Computed values

We ran r2SCAN-D4//PBE0-D3(BJ) on the gas-phase reaction Ti(NEtMe)4 + H2O → Ti(NEtMe)3(OH) + HNEtMe (remark: not checked against measurements; the barrier from the reactants' complex may be much higher) and found that its ΔH‡ (298 K), one step, relative to separated reactants is -4.7 kJ/mol.

We ran CCSD(T)//PBE0-D3(BJ) on the gas-phase reaction MoO2F2 + H2 → MoO2HF + HF (remark: not checked against measurements) and found that its ΔH‡ (298 K), one step, relative to separated reactants is 157.7 kJ/mol.